Calculated properties

1. monoclinic C5PbSi5Sn [Cm, no. 8]: PET-OMat-S (machine-learned potential) ΔHf 0.5 eV/atom
2. orthorhombic Co2FeNi [Cmmm, no. 65]: PBEsol (remark: doubtful: it includes the strain energy of another functional's geometry) ΔHf 0.0 eV/atom